compound & symmetry & system & method & remark & result \\
\hline
the gas-phase dissociative ionization e⁻ + ZnMe(CH2SiMe3) → ZnMe⁺ + CH2SiMe3 + 2 e⁻ & - & - & PBE0-D3(BJ)//ωB97X-D3(BJ) & not checked against measurements & 0 K thermochemical threshold energy 10.38 eV \\
a free-standing (001) film of 6 cation layers cut from polar orthorhombic (Pca21) ZrO2 & - & polar axis c, with 3 H2O taken up on each face and 1 × (H⁺ taken off on the positive face and H⁺ added on the negative face) per 27 Å² cell & r2SCAN+rVV10 & not checked against measurements & mean d(M–O_3c) at the P⁻ surface 2.12 Å; average Bader charge of 3-fold cation-coordinated oxygen at the negatively polarized surface -1.33 e; average cation–OH bond length for 1-fold coordinated OH on the negative polar surface 2.17 Å; mean net charge from Bader analysis of OH with 1 cation neighbour on the polarisation's negative face -0.68 e; average M–OH distance for OH bridging 2 metal centers on the P− side 2.18 Å; mean Bader charge on OH bonded to 2 cations at the negative polar face -0.68 e \\
ZnGaInO$_{4}$ & P2/m & O–Mg defect pair (O$_\text{i}$–Mg$_\text{Zn}$), no cation disorder, lowest-energy defect geometry at each charge & DD-r2SCAN & the pair may not be bound; not checked against measurements & V$_{rel}$ (q = 0) 7.9 Å^3; slope of the defect formation energy versus biaxial strain in the (001) plane (tensile positive) for charge state 0 -133 meV/%; formation energy change per unit tensile strain under [100] uniaxial stress, defect charge 0 -52 meV/% \\
amorphous HfO$_{2}$ with 6.7 OH/nm² & - & band of the O-H stretch of hydrogen-bonded OH bonded to two Hf (the lower in wavenumber of 2 such; one mode per cell), computational cell 1.2 nm² in area & PBEsol & one small patch, and a learned potential made the glass & mean bond distance of the stretching bonds 1.052 Å \\
titanium-doped Hf$_{0.5}$Zr$_{0.5}$O$_{2}$ in the polar Pca2_1 phase, Ti on 6.25% of cation sites & - & (001) film, 0% biaxial strain, Hf$_{15}$Zr$_{15}$Ti$_{2}$O$_{64}$ SQS cell, single domain, axis 1 = long axis, axis 3 ∥ P (fluorite reference) & PBEsol & not checked against measurements & substrate-clamped piezoelectric constant d$_{33}$,f in the out-of-plane direction -4.61 pm/V \\
anatase TiO$_{2}$ & - & Cu incorporated on the Ti sublattice (Cu$_\text{Ti}$), charge +1, spin 2, about Cs symmetry, nucleus: Cu with 6 O at 1.94 to 2.04 Å, part of the defect and with the most spin & PBEsol on HSE06 geometries & transition-metal guests' couplings missed their lab check; a lower, rearranged state exists; the orbital term is left out, and may be large & anisotropic part (A∥ − A$_{iso}$)/2 of the ⁶³Cu hyperfine interaction -4.49 MHz \\
α-cristobalite SiO2(101) with 4.9 single silanols per nm² & - & band of the antisymmetric Si-H stretch of SiH2 bonded to I and O (one mode per cell) at the reacting site after the step O-H* + SiH2I2 → O-SiH2I* + HI, 1.6 nm² cell & rev-vdW-DF2 & not checked against measurements; the product may have lower forms & infrared intensity I$_{⊥}$ (per cell, field perpendicular to the surface plane) 10 km/mol \\
the gas-phase reaction TeH(SiMe3) → TeH + SiMe3 & - & - & a collision-limit estimate on CCSD(T)//PBE0-D3(BJ) & not checked against measurements; spin-orbit coupling is treated only roughly & common logarithm of an upper bound on the high-pressure-limit rate constant in s⁻¹ at 200 °C -14.3; common logarithm of an upper bound on the high-pressure-limit rate constant in s⁻¹ at 300 °C -8.9; common logarithm of an upper bound on the high-pressure-limit rate constant in s⁻¹ at 400 °C -5.1 \\
self-trapped holes (a peroxide at charge +2) in amorphous Ga-Zn oxide (Ga:Zn = 1:1) & - & on atoms within a few Å of an O site at the top of the valence band, originally bonded to Zn at 1.86 Å, Ga at 1.97 Å, Zn at 2.01 Å, Zn at 2.01 Å & HSE06 & a learned potential made the glass; not checked against measurements, and a related check on crystals missed; a single hole may be bound too weakly; one site in one model & effective correlation energy U -0.59 eV \\
added nitrogen atom in amorphous Ta$_{36}$Si$_{14}$N$_{50}$ & - & in one cell, at the highest saddle of the easiest endless path, with nearby atoms Si 2.03, Ta 2.09, Ta 2.09, Si 2.19, Si 2.20, Ta 2.51 Å away, without zero-point energy & RPBE on rescaled r2SCAN geometries & not checked against measurements; exchange with the host's own atoms wasn't searched, and may be easier; for H in metallic glasses such barriers are mostly above the measured ones; a learned potential made the glass & E$_{a}$ for permeation from N$_{2}$(g) per atom 1.43 eV; diffusion barrier 2.58 eV \\
ZrO$_{2}$ (polar orthorhombic Pca2₁) doped with Al on 6.25% of the cation sublattice and charge-balanced by vacancies on 1.56% of O sites & - & uniform switching with polar-spacer interchange, (111) film, ε$_{biax}$ = 0%, one quasirandom Zr$_{30}$Al$_{2}$O$_{63}$ cell & r2SCAN & not checked against measurements & ferroelectric switching barrier 25.3 meV per formula unit; ΔE between final and initial polarization states, E$_{final}$ − E$_{initial}$, with dopants kept on their original sites 19.4 meV per formula unit; spontaneous polarisation along c, taken as half the switched charge 36.9 μC/cm2 \\
diamond cubic Si & Fd-3m & vacancy on Si's site, charge +2, no free-carrier scattering & PBEsol (partly with r2SCAN force constants) + T-matrix and Boltzmann transport & the same calculation in r2SCAN missed its lab check on dopants that give free carriers; the change in the bonds probably reaches beyond the atoms calculated; from a small supercell, whose images affect the defect strongly; a lower structure may have been missed; this charge state may not be the stable one; rough, as an atom is too loosely held to be harmonic; sensitive to a small gap between the defect's levels & lattice thermal conductivity (LTC) with 1 × 10^17 defects/cm^3 at room temperature 129 W m⁻¹ K⁻¹; 300 K lattice thermal conductivity at a defect density of 1E18 cm-3 117 W m⁻¹ K⁻¹; lattice thermal conductivity κ$_{l}$ (300 K, 1e19 defects/cm³) 84.4 W m⁻¹ K⁻¹; κ$_{L}$ at room temperature with 1 × 10²⁰ defects/cm³ 37.8 W m⁻¹ K⁻¹ \\